Calculated properties

1. free-standing (101) slab of tetragonal (P42/nmc) Hf0.5Zr0.5O2 with 5 cation layers, 3.6 x 3.6 x 5.2 Å reference cell for hkl, interleaved Hf and Zr planes, top and bottom surfaces each with 4 H2O adsorbed per 45 Å² cell: r²SCAN+rVV10 (remark: not checked against measurements; it may have no barrier to the lower form; only metastable) energy relative to the bulk monoclinic (P21/c) phase and free H2O at 0 K 13.6 meV per cation, energy above the lowest structure found for this film 19 meV per cation
2. free-standing (101) slab of tetragonal (P42/nmc) ZrO2 with 8 cation layers, planes indexed using lattice constants 3.6, 3.6, 5.2 Å, after adsorption of 4 H2O on each face of the 45 Å² cell: r²SCAN on r²SCAN+rVV10 geometries (remark: not checked against measurements) energy relative to the bulk monoclinic (P21/c) phase and free H2O at 0 K 22.3 meV per cation, energy of the crystal that it was cut from relative to the bulk monoclinic (P21/c) phase 79.8 meV per cation
3. a free-standing (100) film of 2 cation layers cut from polar orthorhombic (Pca21) HfO2, polar axis c, with 2 H2O taken up on each face per 25 Å² cell: r²SCAN on r²SCAN+rVV10 geometries (remark: not checked against measurements) energy relative to the bulk monoclinic (P21/c) phase and free H2O at 0 K -19.5 meV per cation, energy of the crystal that it was cut from relative to the bulk monoclinic (P21/c) phase 61.7 meV per cation